Simulation summary

Pt2Si (space group I4/mmm), silicon antisite on the platinum site (Si_Pt) | PBEsol + defect scattering theory (remark: not checked against measurements; spin-orbit coupling would change it) | isotropic average of the dilute-limit defect resistivity per at.%: 18.9 μΩ cm per at.%
bare Ru(0001), reaction Hf(NO3)4 → HfN4O12* (with its ring open) at a full inhibitor layer of (dimethylamino)trimethylsilane (bound by SiMe3(NMe2) → SiC5H14N* + ½ H2; 1.9 per nm²), 1.57 nm² cell, gas at 10 Pa | transition-state theory on rev-vdW-DF2//r2SCAN+rVV10 (remark: not checked against measurements; from a constrained structure, not a true saddle; other bonds change too; the inhibitors move aside, over an unknown barrier; the rate leaves out the wait in a deeper state, so may be far too fast; the top may be a constrained point on the way into the layer; with estimated vibrations) | log10 of the backward rate constant (s⁻¹) at 250 °C: -20.8 | lg of the reactive collision probability at the surface at 250 °C: 0.0
aminated monoclinic HfO2(001), with 3.8 bridging NH2 and 3.8 bridging OH per nm², recoil ejection of NH2 from the surface, 5.858 eV center-of-mass recoil of NH2 along the outward normal, with its N atom 0.82 Å below the highest atom and 2 N-Hf bonds to the substrate, cell area 1.06 nm², T = 0 K, one trajectory | r2SCAN molecular dynamics | NH2 displacement along the outward normal at t = 6.54 fs: 0.53 Å | NH2 displacement along the outward normal at t = 13.57 fs: 1.02 Å | NH2 displacement along the outward normal at t = 22.39 fs: 1.51 Å | NH2 displacement along the outward normal at t = 34.17 fs: 2.00 Å | NH2 displacement along the outward normal at t = 50.67 fs: 2.52 Å | NH2 displacement along the outward normal at t = 70.17 fs: 3.03 Å
ruthenium on the Sc sublattice at the Σ5 (210)[001] symmetric tilt grain boundary in L1₂-ordered Al3Sc, with 2.68 solute atoms per square nanometre | PBEsol + Landauer transport (remark: the same calculation in r2SCAN missed its lab check on pure metals' clean boundaries; may not be converged) | excess specific resistance relative to the clean boundary: 0.45 fΩ m² | resistance–area product (RA): 1.93 fΩ m² | average probability of electron reflection: 52.8 % | G/A (Landauer): 0.2732 ×10¹⁵ S/m²
first intermediate in the aqueous cleavage of the Si-N bond of Si(OPO(OH)2)(OH)2-NHSiH3 (a cluster model of nitride in phosphoric acid) by water (helped by H3PO4), 3 further explicit waters, etchant at 1 mol/L, associative path; at this point: adduct | ωB97M-V/SMD//B3LYP-D4 | Wiberg bond index (WBI) for the Si-N bond to the departing group: 0.45 | IAO charge on the central Si atom: 1.87 e | q_IAO(leaving N): -0.93 e
SiH3SiH2 on Si-terminated tetragonal MoSi2(112) with 7.3 preadsorbed O atoms per nm², simulation cell of 1.24 nm² in the surface plane | optB88-vdW//rev-vdW-DF2 (remark: the same calculation in rev-vdW-DF2 missed its lab check on clean surfaces; the surface itself rearranges; the layer rearranges into a lower form than its reference; the layer has a lower arrangement that the search missed; may include a further rebuilding of the surface) | formation energy relative to SiH4(g) and H2(g): -0.74 eV | shift in adsorption energy vs. the clean surface (positive if weaker): 0.20 eV
surface reaction CH3CH(ads) + O(ads) → CH2CH(ads) + OH(ads) on Rh(211) | RPBE//rev-vdW-DF2 (remark: not checked against measurements) | energy change of the surface reaction, each species adsorbed on its own: -0.23 eV
α-PbO2-type TiO2 with 1 Y for Ti and 1 P for Ti in 8 formula units, lowest arrangement found, stress-free | DFT (PBEsol) (remark: the same calculation in r2SCAN+rVV10 missed its lab check; the α-PbO2-type cell is partly reconstructed; these methods wrongly put other TiO2 phases below rutile; the α-PbO2-type cell's phonons weren't tested) | E − E_rutile: -52.6 meV per formula unit